Crystal & Symmetry & Functional & Result \\
\hline
NiCo$_2$S$_4$ (nickel cobalt sulphide) & Fd$\bar{3}$m, #227 & r2SCAN & volume 14 Å³ per atom \\
Pd$_3$Nd$_2$Sb$_4$ & Pnma, #62 & r²SCAN+rVV10 & density 8.72 g/cm³; energy above competing phases 34 meV/atom; states at Fermi level 0.41 per eV per atom \\